First-principles data

We ran PBEsol on rescaled RPBE geometries on a H interstitial (H_i) in elemental iron [Im-3m, No. 229] (ferromagnetic state, in equilibrium with H2 at 1 bar, provided no compound precipitates) and found that its log10 of the hydrogen solubility (atoms per host atom) at 100 °C is -5.4, its log10 of the hydrogen solubility (atoms per host atom) at 400 °C is -4.2 and its log10 of the hydrogen solubility (atoms per host atom) at 800 °C is -3.7. We ran RPBE on rescaled r²SCAN geometries on a H interstitial (H_i) in divanadium nitride [P-31m, No. 162] (in equilibrium with H2 at 1 bar, compound phases excluded) (remark: not checked against measurements) and found that its log10 of the hydrogen solubility (atoms per host atom) at 100 °C is -5.3, its log10 of the hydrogen solubility (atoms per host atom) at 400 °C is -4.7 and its log10 of the hydrogen solubility (atoms per host atom) at 800 °C is -4.4.